Calculated properties

## La3Ru2In3 in C2/m
r2SCAN results
number of electrons in occupied 5s states per In atom: 1.2
band center ε_5s − EF of occupied In states: -5.53 eV
number of electrons in occupied 5p states per In atom: 2.0
band center ε_5p − EF of occupied In states: -1.91 eV

## TiCrGaC in P-6m2
r2SCAN results
magnetic moment at the Ti site: -0.13 Bohr magnetons
magnetic moment at the Cr site: 1.76 Bohr magnetons
magnetic moment at the C site: -0.10 Bohr magnetons

## K6Co2O7 in P21/c
r²SCAN+U results
heat of formation: -1.5 eV atom⁻¹

## LiMg2TcN4 in Pmn21
r2SCAN results
heat of formation: -0.7 eV atom⁻¹

## SrCuAgSb2 in I-4m2
r²SCAN+rVV10 results
lightness (L*): 73
CIELAB a*: 3
CIELAB b*: -6
C* (CIELAB color): 6

## NbV4B6 in Cmmm
r2SCAN results
modulus of elasticity in shear: 240 GPa
Young's modulus: 564 GPa
Poisson ratio: 0.17
D_calc: 6.01 g/cc
bulk modulus (K): 288 GPa
universal anisotropy index A^U: 0.11

## Zr3Ru5Si2 in P4/mbm
r2SCAN results
mean atoms-in-molecules (AIM) basin volume for Zr: 13.2 Å3
mean atoms-in-molecules (AIM) basin volume for Ru: 19.7 Å3
mean atoms-in-molecules (AIM) basin volume for Si: 10.0 Å3

## Zr3CoNiRhAl3 in P-6
r2SCAN results
g(EF): 0.51 per eV per atom